{"formula": "Ni(111) (clean surface)", "case": "ordered monolayer of the phosphonic acid C6H7O3P (R-PO(OH)2 → RPO3* + H2, R = phenyl), packing density 3.21 molecules/nm², 1 per supercell", "xc": "optB88-vdW on rev-vdW-DF2 geometries", "remark": "not checked against measurements; uncertain by about 0.2 μB", "m_spin(coated FM slab) − m_spin(uncoated FM slab) [μB per molecule]": 0.4}
{"formula": "bare Co(0001)", "case": "ordered monolayer of the thiol C11H22S (R-SH → RS* + ½ H2, R = undec-10-enyl), 4.76 molecules per nm², 1 per cell", "xc": "r2SCAN+rVV10 on rev-vdW-DF2 geometries", "remark": "not checked against measurements; uncertain by about 0.2 μB", "m_spin(coated FM slab) − m_spin(uncoated FM slab) [μB per molecule]": 0.0}